Y2ScZrSb2 (space group Immm) was studied in r2SCAN+rVV10, where its bare plasma frequency ω$_{pl}$ equals 2.27 eV, its RMS Fermi velocity equals 2.59 ×10⁵ m/s, its ρ$_0$ × λ equals 27.2 ×10⁻¹⁶ Ω m², its min. plasma freq. equals 1.94 eV, its ω$_p$,max equals 2.49 eV and its ρλ product along the best axis equals 22.9 ×10⁻¹⁶ Ω m².
BiZrIrO$_6$ (space group No. 163) was studied in r²SCAN, where its bare plasma frequency ω$_{pl}$ equals 1.07 eV, its RMS Fermi velocity equals 1.59 ×10⁵ m/s, its ρ$_0$ × λ equals 73.4 ×10⁻¹⁶ Ω m², its min. plasma freq. equals 0.99 eV, its ω$_p$,max equals 1.20 eV and its ρλ product along the best axis equals 59.4 ×10⁻¹⁶ Ω m².
Within r²SCAN, V$_3$Mo$_3$Si$_2$ (space group No. 25) is found to have a bare plasma frequency ω$_{pl}$ of 3.33 eV, an RMS Fermi velocity of 3.94 ×10⁵ m/s, a ρ$_0$ × λ of 18.1 ×10⁻¹⁶ Ω m², a min. plasma freq. of 2.79 eV, an ω$_p$,max of 3.88 eV and a ρλ product along the best axis of 13.3 ×10⁻¹⁶ Ω m².
ZrPd8Zn2 (space group C2/m) was studied in r²SCAN, where its bare plasma frequency ω$_{pl}$ equals 3.18 eV, its RMS Fermi velocity equals 3.21 ×10⁵ m/s, its ρ$_0$ × λ equals 19.1 ×10⁻¹⁶ Ω m², its min. plasma freq. equals 2.70 eV, its ω$_p$,max equals 3.76 eV and its ρλ product along the best axis equals 15.9 ×10⁻¹⁶ Ω m².
Within r²SCAN, La$_4$YS$_5$ (space group No. 87) is found to have a bare plasma frequency ω$_{pl}$ of 5.08 eV, an RMS Fermi velocity of 6.51 ×10⁵ m/s, a ρ$_0$ × λ of 13.4 ×10⁻¹⁶ Ω m², a min. plasma freq. of 4.96 eV, an ω$_p$,max of 5.31 eV and a ρλ product along the best axis of 12.3 ×10⁻¹⁶ Ω m².
Within r²SCAN, HfCuZn$_{11}$ (space group No. 12) is found to have a bare plasma frequency ω$_{pl}$ of 5.28 eV, an RMS Fermi velocity of 8.94 ×10⁵ m/s, a ρ$_0$ × λ of 16.8 ×10⁻¹⁶ Ω m², a min. plasma freq. of 4.53 eV, an ω$_p$,max of 6.52 eV and a ρλ product along the best axis of 11.1 ×10⁻¹⁶ Ω m².
Within r²SCAN, NbHfSr₂O₆ (space group C2/m, no. 12) is found to have a bare plasma frequency ω$_{pl}$ of 2.36 eV, an RMS Fermi velocity of 3.20 ×10⁵ m/s, a ρ$_0$ × λ of 29.4 ×10⁻¹⁶ Ω m², a min. plasma freq. of 1.61 eV, an ω$_p$,max of 2.85 eV and a ρλ product along the best axis of 20.8 ×10⁻¹⁶ Ω m².
Within r²SCAN, ScRhSn (space group No. 189) is found to have a bare plasma frequency ω$_{pl}$ of 3.30 eV, an RMS Fermi velocity of 3.89 ×10⁵ m/s, a ρ$_0$ × λ of 18.5 ×10⁻¹⁶ Ω m², a min. plasma freq. of 2.88 eV, an ω$_p$,max of 4.02 eV and a ρλ product along the best axis of 12.3 ×10⁻¹⁶ Ω m².
Ag$_4$ZnGa$_5$ (space group No. 12) was studied in r²SCAN, where its bare plasma frequency ω$_{pl}$ equals 6.71 eV, its RMS Fermi velocity equals 10.4 ×10⁵ m/s, its ρ$_0$ × λ equals 11.9 ×10⁻¹⁶ Ω m², its min. plasma freq. equals 5.93 eV, its ω$_p$,max equals 7.34 eV and its ρλ product along the best axis equals 10.3 ×10⁻¹⁶ Ω m².
RuNbO$_4$ (space group No. 109) was studied in r²SCAN, where its bare plasma frequency ω$_{pl}$ equals 0.94 eV, its RMS Fermi velocity equals 1.83 ×10⁵ m/s, its ρ$_0$ × λ equals 115 ×10⁻¹⁶ Ω m², its min. plasma freq. equals 0.48 eV, its ω$_p$,max equals 1.10 eV and its ρλ product along the best axis equals 87.7 ×10⁻¹⁶ Ω m².
ScNiCu2 (space group I-4m2) was studied in r²SCAN, where its bare plasma frequency ω$_{pl}$ equals 4.47 eV, its RMS Fermi velocity equals 5.06 ×10⁵ m/s and its ρ$_0$ × λ equals 13.5 ×10⁻¹⁶ Ω m².
Within r²SCAN, FeNiGaAl (space group No. 216) is found to have a bare plasma frequency ω$_{pl}$ of 3.60 eV, an RMS Fermi velocity of 3.67 ×10⁵ m/s and a ρ$_0$ × λ of 15.0 ×10⁻¹⁶ Ω m².
Within r²SCAN, LaIr2Sn2 (space group I4/mmm) is found to have a bare plasma frequency ω$_{pl}$ of 4.87 eV, an RMS Fermi velocity of 5.41 ×10⁵ m/s, a ρ$_0$ × λ of 12.0 ×10⁻¹⁶ Ω m², a min. plasma freq. of 4.16 eV, an ω$_p$,max of 5.18 eV and a ρλ product along the best axis of 10.5 ×10⁻¹⁶ Ω m².
Zr4NiBi2 (space group I4/mcm) was studied in r²SCAN, where its bare plasma frequency ω$_{pl}$ equals 1.94 eV, its RMS Fermi velocity equals 2.02 ×10⁵ m/s, its ρ$_0$ × λ equals 30.5 ×10⁻¹⁶ Ω m², its min. plasma freq. equals 1.90 eV, its ω$_p$,max equals 2.04 eV and its ρλ product along the best axis equals 23.6 ×10⁻¹⁶ Ω m².
Within r²SCAN, ScMgIr (space group P-62m) is found to have a bare plasma frequency ω$_{pl}$ of 3.43 eV, an RMS Fermi velocity of 4.38 ×10⁵ m/s, a ρ$_0$ × λ of 19.3 ×10⁻¹⁶ Ω m², a min. plasma freq. of 3.35 eV, an ω$_p$,max of 3.58 eV and a ρλ product along the best axis of 18.6 ×10⁻¹⁶ Ω m².
CrCoP$_2$ (space group No. 31) was studied in r²SCAN, where its bare plasma frequency ω$_{pl}$ equals 2.87 eV, its RMS Fermi velocity equals 3.35 ×10⁵ m/s, its ρ$_0$ × λ equals 21.6 ×10⁻¹⁶ Ω m², its min. plasma freq. equals 2.35 eV, its ω$_p$,max equals 3.44 eV and its ρλ product along the best axis equals 15.4 ×10⁻¹⁶ Ω m².
Within r²SCAN, Y$_5$ScRu$_6$ (space group No. 71) is found to have a bare plasma frequency ω$_{pl}$ of 6.07 eV, an RMS Fermi velocity of 6.65 ×10⁵ m/s, a ρ$_0$ × λ of 9.45 ×10⁻¹⁶ Ω m², a min. plasma freq. of 5.72 eV, an ω$_p$,max of 6.48 eV and a ρλ product along the best axis of 8.40 ×10⁻¹⁶ Ω m².
NiCuZn2 (space group Pmmn) was studied in r²SCAN, where its bare plasma frequency ω$_{pl}$ equals 6.88 eV, its RMS Fermi velocity equals 7.63 ×10⁵ m/s, its ρ$_0$ × λ equals 8.36 ×10⁻¹⁶ Ω m², its min. plasma freq. equals 5.65 eV, its ω$_p$,max equals 7.72 eV and its ρλ product along the best axis equals 6.84 ×10⁻¹⁶ Ω m².
Within r²SCAN, Fe$_3$ZnAl$_4$ (space group No. 123) is found to have a bare plasma frequency ω$_{pl}$ of 3.43 eV, an RMS Fermi velocity of 3.64 ×10⁵ m/s, a ρ$_0$ × λ of 16.5 ×10⁻¹⁶ Ω m², a min. plasma freq. of 3.42 eV, an ω$_p$,max of 3.43 eV and a ρλ product along the best axis of 15.9 ×10⁻¹⁶ Ω m².
Ra$_3$EuTa$_2$O$_9$ (space group No. 164) was studied in r²SCAN, where its bare plasma frequency ω$_{pl}$ equals 0.52 eV, its RMS Fermi velocity equals 1.25 ×10⁵ m/s, its ρ$_0$ × λ equals 343 ×10⁻¹⁶ Ω m², its min. plasma freq. equals 0.51 eV, its ω$_p$,max equals 0.54 eV and its ρλ product along the best axis equals 336 ×10⁻¹⁶ Ω m².
Within r²SCAN, MoBe$_{12}$ (space group No. 139) is found to have a bare plasma frequency ω$_{pl}$ of 4.03 eV, an RMS Fermi velocity of 6.63 ×10⁵ m/s, a ρ$_0$ × λ of 23.0 ×10⁻¹⁶ Ω m², a min. plasma freq. of 3.50 eV, an ω$_p$,max of 4.93 eV and a ρλ product along the best axis of 16.3 ×10⁻¹⁶ Ω m².
LaAu$_2$InGa (space group No. 129) was studied in r²SCAN, where its bare plasma frequency ω$_{pl}$ equals 4.69 eV, its RMS Fermi velocity equals 5.80 ×10⁵ m/s, its ρ$_0$ × λ equals 13.8 ×10⁻¹⁶ Ω m², its min. plasma freq. equals 3.30 eV, its ω$_p$,max equals 5.25 eV and its ρλ product along the best axis equals 11.3 ×10⁻¹⁶ Ω m².
CaAg$_2$Bi$_2$ (space group No. 63) was studied in r2SCAN+rVV10, where its bare plasma frequency ω$_{pl}$ equals 4.84 eV, its RMS Fermi velocity equals 6.97 ×10⁵ m/s, its ρ$_0$ × λ equals 16.3 ×10⁻¹⁶ Ω m², its min. plasma freq. equals 3.57 eV, its ω$_p$,max equals 5.64 eV and its ρλ product along the best axis equals 12.6 ×10⁻¹⁶ Ω m².
Sr$_2$In$_3$Ge (space group No. 8) was studied in r²SCAN, where its bare plasma frequency ω$_{pl}$ equals 3.03 eV, its RMS Fermi velocity equals 5.23 ×10⁵ m/s, its ρ$_0$ × λ equals 30.0 ×10⁻¹⁶ Ω m², its min. plasma freq. equals 2.29 eV, its ω$_p$,max equals 3.63 eV and its ρλ product along the best axis equals 22.9 ×10⁻¹⁶ Ω m².
Within r²SCAN, Sc$_2$TeS (space group No. 160) is found to have a bare plasma frequency ω$_{pl}$ of 1.02 eV, an RMS Fermi velocity of 2.72 ×10⁵ m/s, a ρ$_0$ × λ of 136 ×10⁻¹⁶ Ω m², a min. plasma freq. of 0.74 eV, an ω$_p$,max of 1.14 eV and a ρλ product along the best axis of 112 ×10⁻¹⁶ Ω m².
Within r²SCAN, Mg$_4$Zn$_3$ (space group No. 176) is found to have a bare plasma frequency ω$_{pl}$ of 5.81 eV, an RMS Fermi velocity of 9.21 ×10⁵ m/s, a ρ$_0$ × λ of 14.0 ×10⁻¹⁶ Ω m², a min. plasma freq. of 5.76 eV, an ω$_p$,max of 5.84 eV and a ρλ product along the best axis of 13.8 ×10⁻¹⁶ Ω m².
ScHf$_2$InN (space group No. 123) was studied in r²SCAN, where its bare plasma frequency ω$_{pl}$ equals 3.82 eV, its RMS Fermi velocity equals 3.96 ×10⁵ m/s, its ρ$_0$ × λ equals 13.9 ×10⁻¹⁶ Ω m², its min. plasma freq. equals 3.58 eV, its ω$_p$,max equals 4.24 eV and its ρλ product along the best axis equals 11.6 ×10⁻¹⁶ Ω m².
AgPt2F11 (space group I4/mcm) was studied in r²SCAN, where its bare plasma frequency ω$_{pl}$ equals 0.43 eV, its RMS Fermi velocity equals 0.44 ×10⁵ m/s, its ρ$_0$ × λ equals 126 ×10⁻¹⁶ Ω m², its min. plasma freq. equals 0.40 eV, its ω$_p$,max equals 0.49 eV and its ρλ product along the best axis equals 105 ×10⁻¹⁶ Ω m².
Ta$_4$NbSn (space group No. 12) was studied in r²SCAN, where its bare plasma frequency ω$_{pl}$ equals 3.59 eV, its RMS Fermi velocity equals 3.53 ×10⁵ m/s, its ρ$_0$ × λ equals 14.3 ×10⁻¹⁶ Ω m², its min. plasma freq. equals 2.93 eV, its ω$_p$,max equals 3.95 eV and its ρλ product along the best axis equals 11.4 ×10⁻¹⁶ Ω m².
Within r²SCAN, La$_2$IrAl$_8$ (space group No. 123) is found to have a bare plasma frequency ω$_{pl}$ of 4.60 eV, an RMS Fermi velocity of 7.45 ×10⁵ m/s, a ρ$_0$ × λ of 18.1 ×10⁻¹⁶ Ω m², a min. plasma freq. of 3.09 eV, an ω$_p$,max of 5.19 eV and a ρλ product along the best axis of 14.6 ×10⁻¹⁶ Ω m².
Within r²SCAN, Sc$_8$Ni$_2$Au (space group No. 12) is found to have a bare plasma frequency ω$_{pl}$ of 2.07 eV, an RMS Fermi velocity of 2.12 ×10⁵ m/s, a ρ$_0$ × λ of 25.9 ×10⁻¹⁶ Ω m², a min. plasma freq. of 1.13 eV, an ω$_p$,max of 2.96 eV and a ρλ product along the best axis of 13.8 ×10⁻¹⁶ Ω m².
Within r²SCAN, Sr$_3$LaPd$_8$ (space group No. 160) is found to have a bare plasma frequency ω$_{pl}$ of 3.02 eV, an RMS Fermi velocity of 3.18 ×10⁵ m/s, a ρ$_0$ × λ of 19.7 ×10⁻¹⁶ Ω m², a min. plasma freq. of 2.92 eV, an ω$_p$,max of 3.07 eV and a ρλ product along the best axis of 19.5 ×10⁻¹⁶ Ω m².